## H-terminated Si(001)-(2×1) with rebonded SB steps, reaction Si3H8(g) + H* → Si2H5* + SiH4(g) (exchange with a surface group; the molecule's Si atom gives one of its own H atoms to the leaving group, and takes the surface's) at a surface Si atom that is rebonded to a step, 4.73 nm² slab cell
transition-state theory on HSE06-D3(BJ)//r²SCAN+rVV10 results
remark: not checked against measurements
log10 k (s⁻¹) for barrier crossing from the adsorbed state, 800 °C: 4.3
log10 k (s⁻¹) for barrier crossing from the adsorbed state, 1000 °C: 5.6